| compound | symmetry | system | functional | remark | result |
|---|---|---|---|---|---|
| orthorhombic sodium dititanate | Ima2 | - | r2SCAN meta-GGA | - | K_0 89 GPa |
| tetragonal GaSbSn₂ | I4̄2d | (001) surface | RPBE | relaxed again to a volume 10% larger than its try's | H adsorption energy (RPBE) 0.23 eV |